magnesium oxide (MgO) (space group Fm-3m), F-Ga pair (F_O–Ga_Mg), charge +1, spin 1/2, about C4v symmetry, nucleus: Mg with 6 O at 2.07 to 2.11 Å, 4.24 Å from the atom with the most spin, mean of 4 alike by DFT-HSE06 (remark: this charge is never the stable one; the isotropic part lacks core polarization) -> principal ²⁵Mg hyperfine value (smallest in size) -4.41 MHz, principal ²⁵Mg hyperfine value (middle in size) -4.41 MHz, principal ²⁵Mg hyperfine value (largest in size) -5.35 MHz